Simulation summary

Q: What does PBEsol give for Sc2ZnGeO6 (space group R-3)?
A: The volume is 11 Å³ per atom.

Task: estimate the TPSS result for NbRu2Cu (space group P4/mmm).
Answer: density of states within about 0.2 eV of the Fermi level 0.997 states/eV per atom and mean Fermi velocity 3.207 10⁵ m/s

Q: What does PBEsol give for ScSbO4 (space group Cmmm)?
A: The electron effective mass is 0.34 electron masses.

Q: What does HSE06 give for CaLaPd2Sb2 (space group P-3m1) (lattice parameters set to BaLaPd2Sb2 values)?
A: The lowest optical phonon at the zone centre (negative if imaginary) is 45.10 cm⁻¹.

Task: estimate the Stillinger-Weber (force field) result for Hg3S2Se (space group P31m).
Answer: elastic constant C44 20.08 GPa, Poisson's ratio (Hill average) 0.341, longitudinal speed of sound in a polycrystal 3.412 km/s, transverse speed of sound in a polycrystal 1.678 km/s and elastic Debye temperature 189.1 K

Q: What does r2SCAN give for In2SnSe5 (space group P1)?
A: The electron effective mass is 0.22 electron masses.

Q: What does r2SCAN give for zincblende beryllium sulfide (space group F-43m) (remark: without LO-TO splitting)?
A: The highest zone-center phonon is 564 cm⁻¹.

Task: estimate the r2SCAN result for ordered Cs1.5Rb0.5N3Br (space group P4) (remark: without LO-TO splitting).
Answer: highest zone-center phonon 2103 cm⁻¹